DFT results

According to DFT (r2SCAN), an In atom (bonded to 5 O; 3.99 Å from the defect) at interstitial H (charge +1; as a hydroxyl; nearest metals Ga at 2.5 Å, Zn at 2.6 Å, In at 2.7 Å, In at 2.9 Å and In at 3.1 Å) in amorphous mixed oxide of indium, gallium and zinc in the atomic proportions 3:1:1 (remark: not checked against measurements; a learned potential made the glass; without the cell's charged background, about 0.2 eV higher per unit of positive charge; with the core hole its sign may differ) has an initial-state contribution to the In 1s binding energy shift from the average over In atoms in the defect-free film of -0.11 eV and an initial-state In 1s core-level binding energy shift relative to the same atom in the defect-free structure of 0.01 eV. At the hybrid DFT (HSE06) level, Re at a substitutional site in diamond cubic Si (Fd-3m) (in its lowest form at each charge) shows an ε(+1/0) − Ev of 0.03 eV, a pressure coefficient of the (+1/0) charge transition level with respect to the valence band edge of -9 meV/GPa and a ∂(E_CBM − ε(+1/0))/∂P of -8 meV/GPa. Experimentally, Si (Fd-3m) has a defect level below the conduction band of 0.35 eV (single crystal, for Re, donor, DLTS). According to transition-state theory on optB88-vdW//r2SCAN+rVV10, HfCl4 adsorbed on a full inhibitor layer of acetic acid (bound by AcOH → C2H3O2* + ½ H2; 6.7 per nm²), less one molecule per cell, on bare Cu(111) (1.48 nm² cell, gas at 10 Pa) (remark: not checked against measurements; the inhibitors move aside, over an unknown barrier; with estimated vibrations) has a log₁₀ of the equilibrium fractional surface coverage of the undissociated molecule at 250 °C, reactions excluded of 0.0. At the DFT (r2SCAN) level, O vacancy with added F near the amorphous SiO2/amorphous InGaZnO4 interface (model 2) (6.6 Å into the amorphous InGaZnO4 from interface 1) (remark: one site in one model; a nearby site is lower; a lower state of another sort isn't counted; a lower structure may be missing; not checked against measurements) shows a F binding energy relative to interstitial F 7.0 Å into a-InGaZnO4, positive if bound, EF at the VBM of a-InGaZnO4 of 2.31 eV and an E_bind (> 0 if bound) relative to interstitial F 7.0 Å into amorphous InGaZnO4, EF at mid-gap (a-InGaZnO4) of 2.85 eV. At the r2SCAN+rVV10 level, a shorted MIM capacitor with a wurtzite AlN(0001) dielectric and W(110) electrodes (10 cation planes thick, bcc W strained to fit the film, abrupt single-domain model, at the interface that the polarization points toward) (remark: not checked against measurements) shows a density of atomic contacts across the interface between film-side Al and electrode-side W of 26.4 per nm², a closest Al(film)···W(electrode) contact of 2.74 Å and a mean separation of film Al and electrode W atoms in contact across the interface of 3.02 Å. According to HSE06 on r2SCAN geometries, an O atom (bonded to 1 In and 2 Ga at 1.80 to 2.11 Å) in amorphous In-Ga-O with In:Ga = 1:2 (defect-free, quenched sample 2) (remark: such values missed their lab check; a learned potential made the glass) has a C_Q(¹⁷O) of -4.31 MHz. At the rev-vdW-DF2//r2SCAN+rVV10 level, the reaction SiH2Cl* → SiH2* + Cl* (decomposition of an adsorbed fragment; the group's Cl moves to a surface Si atom that is three or more bonds from its site, and its Si atom bonds to a surface Si atom that is two bonds from its site) at the two atoms of one dimer (Si-SiH2Cl and Si-Cl) on otherwise clean Si(001)-2×1 with one C atom replacing the atom at the nearest equivalent top site not bonded to the site (2.36 nm² cell) (remark: not checked against measurements; a state with two lone dangling bonds may have a lower, spin-polarized form) shows a reaction energy, E(products) − E(reactants) of -0.32 eV. At the harmonic transition-state theory on r2SCAN+rVV10//rev-vdW-DF2 level, the reaction OH* → H* + O* on Ru(0001) precovered with 5.9 I per nm² (1.02 nm² cell) (remark: the same calculation in rev-vdW-DF2 missed its lab check on clean surfaces' barriers) shows a log10 of the forward rate coefficient in s⁻¹ at 200 °C of -0.1, a log10 of the forward rate coefficient in s⁻¹ at 300 °C of 2.1, a log10 of the forward rate coefficient in s⁻¹ at 400 °C of 3.6 and a log10 of the reverse reaction rate per site in s⁻¹ at unit coverages and 300 °C of 0.1. At the hybrid DFT (HSE06) level, interstitial Co in monoclinic HfO2 (P21/c) (charge +3, spin 1, about Ci symmetry, nucleus: Co with 4 O at 1.82 to 1.84 Å and 2 Hf at 2.59 Å, part of the defect and with the most spin) (remark: transition-metal guests' couplings missed their lab check; the orbital term is left out, and may be large) shows an A_iso(⁵⁹Co) of 80.3 MHz and an axial part (A∥ − A_iso)/2 of the ⁵⁹Co hyperfine coupling of -32.0 MHz. According to RPBE//rev-vdW-DF2, TiBr4/C54-TiSi2(111) (Si-terminated, Si precoverage 8.8 nm⁻²) (1.36 nm² cell) (remark: the same calculation in rev-vdW-DF2 missed its lab check on clean surfaces; an adsorbed state may be short-lived) has a ΔΔE_ads vs. clean surface (positive = weaker binding) of -0.14 eV. According to DFT (r2SCAN), a complex of a substitutional C impurity at the O site and a substitutional Al impurity at the In site in bixbyite In2O3 (Ia-3) (charge +4, C1 symmetry, local vibrational mode: the 4th highest of 7 found about its light atoms) (remark: further local modes may be missing) has a fraction of the mode's kinetic energy localized on the defect's Al atom of 0.40, a mode kinetic energy fraction on O at 1.77 Å from the defect Al atom (higher value of 2 such neighbors) of 0.26, a proportion of the vibrational mode's kinetic energy carried by an O neighbour 1.77 Å away from the Al of the defect (lesser share of 2 such neighbours) of 0.23, a mode kinetic energy fraction on O at 1.75 Å from the defect's Al of 0.06 and an angle between ⟨110⟩ and the displacement of the defect Al atom of 10 degrees. According to PBEsol + a wind-force scattering model, a single Al self-diffusion hop by the vacancy mechanism in HfAl (Cmcm) (2.62 Å jump with fractional vector 0, 0.14, 0.5) (remark: the same calculation in r2SCAN missed its lab check; its sign is often wrong in transition metals) has a wind effective valence times resistivity, K, with the current parallel to the atomic jump (negative sign for a wind force along the electron flow) of -87 uOhm cm. At the RPBE//r2SCAN+rVV10 level, the reaction CoCp2 → C10H9Co* + H* (by C-H scission; CoCp2 = bis(cyclopentadienyl)cobalt) on clean W(110) surface (1.13 nm² cell) (remark: r2SCAN+rVV10 missed its lab check on barriers) shows an ETS relative to the separated reactants of -1.17 eV. At the hybrid DFT (HSE06) level, wurtzite Al0.75Sc0.25N with Mg on 4.17% of the cation sites and O on 4.17% of the anion sites (stress-free, one quasi-random Al34Sc12Mg2N46O2 cell, single domain) (remark: not checked against measurements) shows an elastic stiffness constant C11 of 322 GPa, an elastic stiffness constant C12 of 145 GPa, an elastic stiffness constant C13 of 129 GPa, an elastic stiffness constant C33 of 234 GPa and an elastic stiffness constant C44 of 105 GPa. At the ωB97M-V without VV10//ωB97X-D3(BJ) level, gaseous CrCl3 (name: chromium trichloride) (remark: not checked against measurements) shows an isotropic static electronic polarizability of 11.6 Å3. According to rev-vdW-DF2, the (10-10) surface of Pd2Si (P-62m) (outer planes as cut: Pd/Pd/Si/Pd at depths of 0.0/1.2/1.5/1.9 Å) (remark: not checked against measurements) has a WF of 4.8 eV. Experimentally, Pd2Si (P-62m) has a work function of 5.1 eV (approximate mid-value of reported values). According to RPBE//r2SCAN+rVV10, the reaction HCl(g) → Cl(surface) + 1/2 H2(g) on slab of Mo(110) with preadsorbed O (0.50 ML, 2×1 pattern, threefold hollow positions) and 10.7 Cl atoms subsequently adsorbed per nm² (1.12 nm² cell) (remark: r2SCAN+rVV10 missed its lab check; a rebuilt layer, which a real surface needn't reach) has a mean energy of reaction for building up this coverage from zero of -0.27 eV. At the rev-vdW-DF2//r2SCAN+rVV10 level, the reaction O-H* + Hf(MeCp)2Me(OMe) → O-Hf(MeCp)2Me* + MeOH (Hf(MeCp)2Me(OMe) = methoxo(methyl)bis(methylcyclopentadienyl)hafnium) on amorphous WO3, OH coverage 4.1 nm⁻² (native WOx model) (1.46 nm² cell) (remark: not checked against measurements; one patch of a glass that a learned potential made) shows a reaction energy to the adsorbed products, relative to the separated reactants of -1.23 eV, a reaction energy to the fully separated products, referenced to the separated reactants of -0.72 eV and an energy of desorption of the volatile product of 0.51 eV. At the HSE06 on r2SCAN geometries level, an O atom (bonded to 3 Ga; 2.77 Å from the defect) at an O vacancy (charge 0; the missing O was bonded to 2 Ga and 2 Zn; nearest metals Ga at 1.5 Å, Zn at 1.8 Å, Zn at 1.9 Å, Ga at 2.4 Å and Zn at 3.5 Å) in amorphous InGaZnO4 (cooled at 3 K/ps) (remark: such values missed their lab check; a learned potential made the glass) shows a C_Q(¹⁷O) of 6.55 MHz. According to RPBE ΔSCF on r2SCAN+rVV10 geometries, a Cl atom (bonded to W) of intact adsorbed WOCl4 on bare (010) surface of NiSi (space group Pnma, b < a and b < c) (coverage 0.89 per nm²) (remark: not checked against measurements; the thin slab distorts; the surface is metastable, as it has a lower form; at best metastable, as a reacted form is lower; a charge-transfer final state, so the main line may lie higher) has a Cl 2p3/2 binding energy plus the adsorbate-free surface's work function minus the 2p3/2 binding energy of Cl bonded to W in gaseous WOCl4 of -3.36 eV. According to PBE0-D3(BJ), the gas-phase reaction Al(SiH3)3 → Al(SiH3)2 + SiH3 (remark: not checked against measurements) has a ΔH_diss(298 K) of the bond of 271.3 kJ mol⁻¹ and a reaction entropy ΔSr (298 K, 1 bar) of 136 J/(mol K). According to r2SCAN+rVV10, single Rh atom on free-standing ML 1T-HfS2 with a top-bottom S vacancy pair at the shortest possible separation (where it lands) has a Rh Bader charge of -1.06 e and a minimum Rh–Hf distance of 2.53 Å. At the ωB97M-V/SMD//B3LYP-D4 level, the first transition state in the aqueous cleavage of the Si-N bond of Si(OSiH3)2(NH2)-NHSiH3 (a cluster model of silicon oxynitride) by water (helped by H3PO4) (3 further explicit waters, etchant at 1 mol/L, associative path; at this point: Si-O forms) shows a Wiberg bond order (WBO) of the silicon–nitrogen bond to the leaving group of 0.84, an IAO atomic charge at the Si centre of 1.85 e, an intrinsic atomic orbital (IAO) charge of the departing nitrogen of -1.18 e and a WBI(Si–O, forming) of 0.15. At the optB88-vdW//rev-vdW-DF2 level, WCl5 adsorbed on the Si-terminated (112) surface of tetragonal WSi2 (remark: the same calculation in rev-vdW-DF2 missed its lab check) shows an adsorbate binding energy (negative = attractive) of -2.88 eV and a formation energy w.r.t. W(s) + HCl(g) + H2(g) of -3.95 eV.